At the HLE17 level, orthorhombic TiCoIrAl (space group Pmmm, orthorhombic) shows a density of states within about 0.2 eV of the Fermi level of 0.412 states/eV per atom, a mean Fermi velocity of 3.706 10⁵ m/s, a spin polarisation near the Fermi level of 77.44 % and a largest spin moment on one atom of 1.261 μB. According to DFT-r2SCAN, V4CN (space group C2/m) has a formation energy of -0.8 eV per atom. At the DFT-PBEsol level, monoclinic Ca<sub>6</sub>S<sub>5</sub>Se (space group C2/m, monoclinic) (at p = 6 GPa) shows a static dielectric constant of 11. At the DFT (LDA) level, W4Cr (space group I4/m) shows a calculated band gap of 0.0 eV. According to SevenNet-l3i5 (machine-learned potential), Ti3RuRh2 (space group P4/mmm) has a highest zone-centre vibration of the computed cell of 257.7 cm⁻¹. At the PBEsol+D3 level, tetragonal Li<sub>2</sub>BaTe<sub>2</sub> (space group I4/mmm, tetragonal) shows a volume of 27 Å³ per atom. At the PET-MAD-S 1.6 (machine-learned potential) level, orthorhombic In<sub>3</sub>P<sub>2</sub>Sb (space group Imm2, orthorhombic) shows a shear modulus (Hill average) of 25.91 GPa, a Young's modulus (Hill average) of 67.40 GPa, a Poisson's ratio (Hill average) of 0.300, a Vickers hardness (empirical estimate) of 3.913 GPa, a longitudinal speed of sound in a polycrystal of 4.206 km/s and a transverse speed of sound in a polycrystal of 2.246 km/s. At the DFT-PBEsol level, Mg2RuGa3 (space group R-3m) (-2% biaxial strain in the (0001) plane) shows a lowest optical phonon at the zone centre (negative if imaginary) of 50.82 cm⁻¹. At the DFT-PBEsol level, Cd5NiO6 (space group C2/m) shows a magnetic moment of 0.2 μB per atom. At the DFT-r2SCAN level, tetragonal ZrCdIn<sub>2</sub> (space group P4/mmm, tetragonal) shows a lowest optical phonon at the zone centre (negative if imaginary) of 104.4 cm⁻¹. According to DFT (LDA), tetragonal CaZn<sub>3</sub>Ga (space group I4mm, tetragonal) has a density of states within about 0.2 eV of the Fermi level of 0.395 states/eV per atom. According to r²SCAN-L, tetragonal Ga<sub>2</sub>Se<sub>2</sub>Te (space group I4<sub>1</sub>md, tetragonal) (+1% uniaxial deformation along [001]) has a calculated smallest direct gap of 2.011 eV.